Simulation summary

MoAl2 intermetallic in P4/mmm, No. 123
functional: PBEsol+DMFT
largest lasting moment of a d shell in the paramagnet: 0.128 μB
largest instantaneous moment of a d shell: 1.736 μB
mass enhancement of the quasiparticles: 1.136

Co3CuAl2 intermetallic in P4mm, No. 99
functional: PBEsol+DMFT
largest lasting moment of a d shell in the paramagnet: 0.644 μB
largest instantaneous moment of a d shell: 1.500 μB
mass enhancement of the quasiparticles: 2.014

CaMo2O4 in I41/amd, +3.6% uniaxial strain along [100], other dimensions held
functional: PBEsol+DMFT
largest lasting moment of a d shell in the paramagnet: 1.936 μB
largest instantaneous moment of a d shell: 2.357 μB

titanium platinum gallium antimonide (Ti2Pt2GaSb) in I-42d, No. 122
functional: PBEsol+DMFT
largest lasting moment of a d shell in the paramagnet: 0.000 μB
largest instantaneous moment of a d shell: 1.587 μB

NbMn4Al intermetallic in F-43m, No. 216
functional: PBEsol+DMFT
largest lasting moment of a d shell in the paramagnet: 2.176 μB
largest instantaneous moment of a d shell: 2.880 μB

Fe2CoPd2Ni in P4mm
functional: PBEsol+DMFT
largest lasting moment of a d shell in the paramagnet: 2.750 μB
largest instantaneous moment of a d shell: 2.907 μB

L12 VPd3, +2.25% uniaxial strain along [111]
functional: PBEsol+DMFT
remark: not the ground state
largest lasting moment of a d shell in the paramagnet: 1.773 μB
largest instantaneous moment of a d shell: 2.464 μB
mass enhancement of the quasiparticles: 2.635

rubidium chromium sulfide (RbCrS2) in R3m, No. 160, -1% biaxial strain in the (10-10) plane
functional: PBEsol+DMFT
largest lasting moment of a d shell in the paramagnet: 3.146 μB
largest instantaneous moment of a d shell: 3.345 μB

Ta4VCN4 in P3m1, No. 156
functional: PBEsol+DMFT
largest lasting moment of a d shell in the paramagnet: 0.218 μB
largest instantaneous moment of a d shell: 1.725 μB
mass enhancement of the quasiparticles: 1.136

A15 Mo3Pt in Pm-3n, No. 223
functional: PBEsol+DMFT
largest lasting moment of a d shell in the paramagnet: 0.140 μB
largest instantaneous moment of a d shell: 1.774 μB
mass enhancement of the quasiparticles: 1.116

Zr3Pt6Fe2Co intermetallic in C2/m, No. 12
functional: PBEsol+DMFT
largest lasting moment of a d shell in the paramagnet: 1.818 μB
largest instantaneous moment of a d shell: 2.304 μB

Bf-TiB
functional: PBEsol+DMFT
largest lasting moment of a d shell in the paramagnet: 0.079 μB
largest instantaneous moment of a d shell: 1.574 μB
mass enhancement of the quasiparticles: 1.139

D022 NbAl3 in I4/mmm, No. 139
functional: PBEsol+DMFT
largest lasting moment of a d shell in the paramagnet: 0.070 μB
largest instantaneous moment of a d shell: 1.700 μB
mass enhancement of the quasiparticles: 1.085

molybdenum bromide (MoBr3) in R-3c, No. 167
functional: PBEsol+DMFT
remark: not the ground state
largest lasting moment of a d shell in the paramagnet: 2.811 μB
largest instantaneous moment of a d shell: 3.030 μB

NiCuSb2 in P-3m1, -1% biaxial strain in the (11-20) plane
functional: PBEsol+DMFT
largest lasting moment of a d shell in the paramagnet: 0.047 μB
largest instantaneous moment of a d shell: 0.957 μB
mass enhancement of the quasiparticles: 1.093

Ti3TaN in Pm-3m
functional: PBEsol+DMFT
largest lasting moment of a d shell in the paramagnet: 0.000 μB
largest instantaneous moment of a d shell: 1.563 μB
mass enhancement of the quasiparticles: 1.125

Mg3RhCd2 intermetallic in P4/mmm, No. 123
functional: PBEsol+DMFT
largest lasting moment of a d shell in the paramagnet: 0.042 μB
largest instantaneous moment of a d shell: 0.928 μB
mass enhancement of the quasiparticles: 1.034

Nb8Ag intermetallic in I4/mmm, No. 139, -1% biaxial strain in the (001) plane
functional: PBEsol+DMFT
largest lasting moment of a d shell in the paramagnet: 0.133 μB
largest instantaneous moment of a d shell: 1.755 μB
mass enhancement of the quasiparticles: 1.116

Mg3RuNi2In3 intermetallic in P-62m, No. 189
functional: PBEsol+DMFT
largest lasting moment of a d shell in the paramagnet: 0.157 μB
largest instantaneous moment of a d shell: 1.317 μB
mass enhancement of the quasiparticles: 1.230

hafnium vanadium nitride (HfV2N) in P4/nmm, No. 129
functional: PBEsol+DMFT
largest lasting moment of a d shell in the paramagnet: 0.436 μB
largest instantaneous moment of a d shell: 1.929 μB
mass enhancement of the quasiparticles: 1.346

RhGeO4 in Cmmm, No. 65, +2% uniaxial strain along [010]
functional: PBEsol+DMFT
largest lasting moment of a d shell in the paramagnet: 0.405 μB
largest instantaneous moment of a d shell: 1.359 μB
mass enhancement of the quasiparticles: 1.541

SrNb2Pt2 in I4/mmm
functional: PBEsol+DMFT
largest lasting moment of a d shell in the paramagnet: 0.308 μB
largest instantaneous moment of a d shell: 1.817 μB
mass enhancement of the quasiparticles: 1.176

chromium nitride (Cr3N2) in R-3m, No. 166
functional: PBEsol+DMFT
largest lasting moment of a d shell in the paramagnet: 2.476 μB
largest instantaneous moment of a d shell: 2.833 μB

Co2Ni3Ag intermetallic in P4/mmm, No. 123, -1.5% biaxial strain in the (001) plane
functional: PBEsol+DMFT
largest lasting moment of a d shell in the paramagnet: 1.236 μB
largest instantaneous moment of a d shell: 1.734 μB
mass enhancement of the quasiparticles: 2.917

tantalum vanadium aluminum nitride (Ta2VAlN2) in P4/nmm, No. 129
functional: PBEsol+DMFT
largest lasting moment of a d shell in the paramagnet: 0.214 μB
largest instantaneous moment of a d shell: 1.814 μB
mass enhancement of the quasiparticles: 1.120

zirconium titanium silicide (ZrTiSi) in I4/mmm, No. 139, -1.2% biaxial strain in the (001) plane
functional: PBEsol+DMFT
largest lasting moment of a d shell in the paramagnet: 0.275 μB
largest instantaneous moment of a d shell: 1.657 μB
mass enhancement of the quasiparticles: 1.215

VIr intermetallic in Cmcm, No. 63
functional: PBEsol+DMFT
largest lasting moment of a d shell in the paramagnet: 0.186 μB
largest instantaneous moment of a d shell: 1.830 μB
mass enhancement of the quasiparticles: 1.237

tantalum chromium nitride (TaCrN) in P4/nmm, No. 129, on the lattice of ZrCrN
functional: PBEsol+DMFT
largest lasting moment of a d shell in the paramagnet: 0.221 μB
largest instantaneous moment of a d shell: 1.966 μB
mass enhancement of the quasiparticles: 1.255

Ti2Sn3S7Se3 in P3m1, No. 156
functional: PBEsol+DMFT
largest lasting moment of a d shell in the paramagnet: 0.046 μB
largest instantaneous moment of a d shell: 1.431 μB

Re2CoZn intermetallic in P4mm, No. 99, on the lattice of Mn2CoZn
functional: PBEsol+DMFT
largest lasting moment of a d shell in the paramagnet: 0.547 μB
largest instantaneous moment of a d shell: 1.508 μB
mass enhancement of the quasiparticles: 1.675

nickel sulfide (NiS2) in P-3m1, No. 164
functional: PBEsol+DMFT
largest lasting moment of a d shell in the paramagnet: 0.076 μB
largest instantaneous moment of a d shell: 1.112 μB
mass enhancement of the quasiparticles: 1.129

titanium tungsten carbide (TiWC) in P31m, No. 157
functional: PBEsol+DMFT
largest lasting moment of a d shell in the paramagnet: 0.075 μB
largest instantaneous moment of a d shell: 1.556 μB
mass enhancement of the quasiparticles: 1.061